Calculated properties

compound	symmetry	case	method	remark	result
Mg-Pt-Sn compound Mg2PtSn	P4/mmm	(110)-oriented surface, 4.4 Å thin film	DFT (LDA)	-	work function 3.74 eV
Cu2TiTe3	P21/m	-	rVV10	without LO-TO splitting	top optical phonon 257 cm-1
Ru-Ir compound RuIr	I41/amd	-	DFT-r2SCAN	-	density of states within about 0.4 eV of the Fermi level 0.931 states/eV per atom
Ti-Ta-Ir compound Ti5TaIr2	P-4m2	-	DFT-HSE06	-	density of states within about 0.4 eV of the Fermi level 0.744 states/eV per atom
Br6CsLiTe	P312	-	SevenNet-l3i5+D3(BJ) (machine-learned potential)	-	bulk modulus 11 GPa
GST124 (GeSb2Te4)	R3m	point defect Ti_Ge, 1 of 7 replaced	r²SCAN+rVV10	-	net spin moment of the cell 2 μB; largest spin moment on one atom 1.437 μB
As2F12Mn	-	freestanding sheet	DFT-r2SCAN	-	largest spin moment on one atom 4.620 μB
strontium zinc gallium germanide Sr2Zn4Ga3Ge	C222	point defect V_Ga^{0} (4-fold site), 30-atom supercell, referenced to the pure elements	PET-OMAD-S (machine-learned potential)	-	defect formation energy 0.79 eV
K2BC3N3	Fdd2	Ge substituting for N (5-fold site), 1 in 12	DFT-r2SCAN	-	calculated gap between filled and empty levels 0.763 eV
Sr5O4	I4/m	(101) surface, 8.8 Å film	HISS+SOC	doubtful: it includes the strain energy of another functional's geometry	surface energy 0.63 J/m2
Fe3Ni2	Pmna	(100) surface, 6.0 Å film	DFT-r2SCAN	-	net moment 1.99 μB/atom
MgO6Si2Sn	R3	-	r²SCAN+D3(BJ)	-	volume 12.7 Å³/atom
CsRbLi2SiO4	P-1	-	DFT-HSE06	doubtful: it includes the strain energy of another functional's geometry	energy of mixing from Rb2Li2SiO4 and Cs2Li2SiO4 in the P-1 structure -2.179 meV/atom
Ba2Pd6GeAs	R-3m	-	SevenNet-0 (machine-learned potential)	-	energy of formation -0.72 eV/atom
Ag-Cu compound Ag7Cu2	C2/m	point defect V_Ag^{0} (site 4 of 4), supercell of 27 atoms	r²SCAN+SOC	-	density of states within about 0.4 eV of the Fermi level 0.257 states/eV per atom
magnesium mercury sulfide Mg3HgS4	Cmmm	-	DFT-r2SCAN	-	lattice constant a 7.496 Å; lattice constant b 10.62 Å; lattice constant c 3.751 Å